First-principles data

Within GGA-PBEsol, Mg14SnSb (Amm2) (-0.8% biaxial strain in the (001) plane) is found to have an electronic DOS in a window of about ±0.4 eV centered on the Fermi energy of 0.422 states/eV per atom and an avg. in-plane stress (+ = tension) of -0.733 GPa.

Within GFN1-xTB (tight binding), Zr4SSe6Te (P3m1) ((0001) in-plane biaxial strain of +1%) (remark: doubtful: it relaxed to a cell whose proportions differ from the given one's by over 8%) is found to have an electronic DOS in a window of about ±0.4 eV centered on the Fermi energy of 0.533 states/eV per atom, an E_strain of 1.442 meV atom⁻¹ and an avg. in-plane stress (+ = tension) of 0.863 GPa.

NiCoSi4 (I4_1/amd) was studied in TPSS, where its electronic DOS in a window of about ±0.4 eV centered on the Fermi energy equals 0.186 states/eV per atom.

Within PBE+D3(BJ), WNbS3Te (Pm) ((001) in-plane biaxial strain of +0.5%) (remark: doubtful) is found to have an electronic DOS in a window of about ±0.4 eV centered on the Fermi energy of 0.489 states/eV per atom.

Within optB88-vdW, ScNaN2I2 (P4/mbm) is found to have an electronic DOS in a window of about ±0.4 eV centered on the Fermi energy of 0.370 states/eV per atom.

Nb2HfPb3O9 (Cmmm) was studied in r2SCAN meta-GGA, where its electronic DOS in a window of about ±0.4 eV centered on the Fermi energy equals 0.299 states/eV per atom.

NiFe3B2 (Cmcm) was studied in GGA-PBEsol, where its electronic DOS in a window of about ±0.4 eV centered on the Fermi energy equals 0.826 states/eV per atom, its spin polarisation in the vicinity of the Fermi level equals -18.14 % and its maximum site-projected spin moment equals 1.805 Bohr magnetons.

WSTe (P3m1) was studied in rVV10, where its electronic DOS in a window of about ±0.4 eV centered on the Fermi energy equals 0.436 states/eV per atom.

lithium manganese oxide (Fd-3m) was studied in RPBE, where its electronic DOS in a window of about ±0.4 eV centered on the Fermi energy equals 0.328 states/eV per atom, its spin polarisation in the vicinity of the Fermi level equals -93.35 % and its maximum site-projected spin moment equals 2.339 Bohr magnetons.

Within GGA-PBEsol, ScAsGa4Al2N8 (I-4m2) (at the lattice parameters of ScInGa4Al2N8) is found to have an electronic DOS in a window of about ±0.4 eV centered on the Fermi energy of 0.084 states/eV per atom.

Within r2SCAN meta-GGA, Ru2CoSn (Pm-3m) is found to have an electronic DOS in a window of about ±0.4 eV centered on the Fermi energy of 0.763 states/eV per atom, a spin polarisation in the vicinity of the Fermi level of -41.29 % and a maximum site-projected spin moment of 2.398 Bohr magnetons.

Cu3LiSi2 (P-3m1) was studied in GGA-PBEsol, where its electronic DOS in a window of about ±0.4 eV centered on the Fermi energy equals 0.359 states/eV per atom.

W3Sb7 (Im-3m) was studied in GGA-PBEsol, where its electronic DOS in a window of about ±0.4 eV centered on the Fermi energy equals 0.804 states/eV per atom.

TiPt7Si8 (Pm) was studied in r2SCAN meta-GGA, where its electronic DOS in a window of about ±0.4 eV centered on the Fermi energy equals 0.346 states/eV per atom.

SnTi2WS8 (C2/m) (ε_[001] = -2%, uniaxial) was studied in GFN1-xTB (tight binding), where its electronic DOS in a window of about ±0.4 eV centered on the Fermi energy equals 0.601 states/eV per atom, its E_strain equals 1.988 meV atom⁻¹ and its uniaxial stress σ (positive in tension) equals -1.448 GPa.

Within revPBE, monoclinic Nb6C5 (C2/m) (+2.4% strain along [100], no Poisson relaxation) is found to have an electronic DOS in a window of about ±0.4 eV centered on the Fermi energy of 0.362 states/eV per atom.